When Bi2Sb2Se3Te3 (R3m) is calculated with PBE+D4, the calculated direct band gap is 0.199 eV.